At the optB86b-vdW on r2SCAN geometries level, vacancy-mediated copper diffusion in titanium monosilicide (TiSi) (space group Pnma) (Ti-site substitution plus Ti vacancy, b < c < a cell convention) (remark: not checked against measurements; activation energies built on it missed their lab check) shows a migration barrier Em (∥ [010]) of 3.05 eV, an upper bound on the migration barrier for three-dimensional diffusion of 3.55 eV and an E_saddle,max (solute hops) − E_min (solute–vacancy pair) of 1.09 eV.

According to DFT (r2SCAN), an O atom (bonded to 1 In and 3 Zn; 3.34 Å from the defect) at an O vacancy with one H 3.4 Å away (charge -1; as H on metal; the missing O was bonded to 1 Ga and 2 Zn; the metals nearest to the vacant site are Zn at 1.6 Å, Zn at 1.7 Å, Zn at 2.1 Å, Zn at 2.2 Å and Zn at 3.3 Å) in amorphous In-Ga-Zn-O (In:Ga:Zn = 1:1:4) (remark: such values missed their lab check; a learned potential made the glass; it may ionize in a larger cell; metals trap two of the electrons, and in HSE06 such forms are almost never as stable as charge +1; includes a lasting rearrangement of the glass) has a ¹⁷O quadrupole coupling constant (C_Q) of 2.43 MHz and an EFG tensor asymmetry of 0.29.

According to r2SCAN ΔSCF on r2SCAN+rVV10 geometries, a surface Ni atom (bonded to 6 Si, and to Ru of the adsorbate; 1.3 Å below the adsorbate-free surface's top heavy atom) beside intact adsorbed Ru(EtCp)2 on clean NiSi(010) surface (indexed in Pnma with b as the shortest axis) (surface coverage 0.44 nm⁻²) (remark: its lab check passed, but had no case like this; the thin slab distorts; the surface is metastable, as it has a lower form; partly dissociated, with a bond stretched by over 18%; its calibration, in a metal, may not carry over) has a Ni 2p3/2 binding energy (referenced to the Fermi level, calibrated to one measured line) of 853.39 eV.

According to DFT (r2SCAN), Mg on Ti's site next to Y on Ti's site in anatase TiO2 (space group I41/amd) (charge -1, atom: O with 1 O at 1.49 Å, 1 Mg at 1.98 Å, 1 Ti at 2.02 Å and 1 Y at 2.25 Å, 2.0 Å from the defect) has a QTAIM atomic charge of O in the ground state of -0.77 e and a defect-induced change in the Bader charge on oxygen of 0.39 e.

According to DFT (r2SCAN), a magnesium–titanium defect pair (Mg_{Al}–Ti_{Al}) in wurtzite aluminum nitride (space group P6_3mc) (net charge 0 e) has a QTAIM charge of a single N atom 1.2 Å away from the defect centre of -2.04 e, a QTAIM charge of a single N atom 2.0 Å away from the defect centre of -2.15 e, a 2-atom average of the N net atomic charge (Bader) at 2.6 Å from the defect center of -2.37 e, a QTAIM charge of a single Al atom 2.7 Å away from the defect centre of 2.40 e, a 2-atom average of the N net atomic charge (Bader) at 3.0 Å from the defect center of -2.15 e and a QTAIM charge of a single N atom 3.4 Å away from the defect centre of -2.37 e.

At the B2GP-PLYP-D3(BJ)//ωB97X-D3(BJ) level, the gas-phase dissociative electron attachment e⁻ + V(tBu)Cl3 → V(tBu)Cl2 + Cl⁻ (remark: not checked against measurements; spin-contaminated) shows a thermochemical threshold at 0 K of -0.21 eV.

According to LAK with a full core hole on r2SCAN geometries, an O atom (of a hydroxyl; neighbours Ga at 1.90 Å (which has 4 O), Ga at 2.24 Å (5 O), Zn at 2.28 Å (4 O); H at 0.979 Å; 0.98 Å from the defect) at interstitial H (charge +1; as a hydroxyl; nearest metals Ga at 2.4 Å, Zn at 2.5 Å, Zn at 2.5 Å, Zn at 2.7 Å and Zn at 2.7 Å) in amorphous ternary oxide containing gallium and zinc in a mole ratio of 1 to 2 (remark: such values missed their lab check; a learned potential made the glass; includes a lasting rearrangement of the glass) has an oxygen K-edge absorption threshold shift ΔE relative to the same atom in the absence of the defect of 1.78 eV and an O K-edge absorption centroid shift relative to the same atom without the defect of 0.96 eV.

According to ωB97M-V/C-PCM//B3LYP-D4 with no outer waters and a literature proton hydration energy, the aqueous equilibrium [Hf(C2H4NO2)2(OH)2(H2O)] ⇌ [Hf(C2H4NO2)2(OH)3]⁻ + H⁺ (ligand, in any protonation state: glycinate) (remark: the same calculation in ωB97M-V/SMD missed its lab check) has an acid dissociation constant (pKa) at 25 °C of 4.6.